Simulation summary

| compound | symmetry | case | method | result | expt. |
|---|---|---|---|---|---|
| Ba3MgRh2O8 | #164 | - | r2SCAN meta-GGA | volumetric mass density 5.935 g/cc; mean nearest-neighbour distance 2.085 Å; cell length a 5.667 Å; unit-cell parameter c 7.748 Å; average distance from the Mg site to its 6 nearest neighbors 2.087 Å | - |
| BaAu3Cu2 | #191 | - | r2SCAN meta-GGA | volumetric mass density 11.85 g/cc; mean nearest-neighbour distance 2.763 Å; cell length a 5.825 Å; unit-cell parameter c 4.079 Å; average distance from the Au site to its 8 nearest neighbors 2.778 Å | - |
| Pd2Si3 | #116 | - | r2SCAN meta-GGA | volumetric mass density 6.420 g/cc; mean nearest-neighbour distance 2.460 Å; cell length a 5.767 Å; unit-cell parameter c 9.242 Å; mean distance between the Pd site and its first-shell neighbors 2.601 Å | - |
| Nb4Fe5Ge | P4/mmm | - | r2SCAN meta-GGA | volumetric mass density 8.320 g/cc; mean nearest-neighbour distance 2.643 Å; cell length a 3.138 Å; unit-cell parameter c 14.67 Å; average distance from the Nb site to its 8 nearest neighbors 2.685 Å | - |
| hexagonal Co3N | - | spins alternating (0001) planes | r2SCAN meta-GGA | volumetric mass density 8.208 g/cc; mean nearest-neighbour distance 1.875 Å | Co3N (hexagonal close-packed): density = 7.92 g/cm³ |
| AlPO2Se2 | #1 | - | HSE06 hybrid DFT | volumetric mass density 3.163 g/cc; mean nearest-neighbour distance 1.794 Å; cell length a 5.161 Å; unit cell dimension b 5.653 Å; unit-cell parameter c 5.728 Å; average distance from the O site to its 2 nearest neighbors 1.649 Å | - |
| ScAuAl | #190 | +1.6% biaxial strain in the (10-10) plane | DFT (PBEsol) | volumetric mass density 8.073 g/cc; mean nearest-neighbour distance 2.712 Å; out-of-plane strain normal to (10-10) -1.381 % | - |
| RbYIn2Br6 | #146 | - | HSE06 hybrid DFT | volumetric mass density 3.577 g/cc; mean nearest-neighbour distance 2.957 Å; cell length a 8.202 Å; unit-cell parameter c 21.12 Å; mean distance between the Br site and its first-shell neighbors 2.807 Å | - |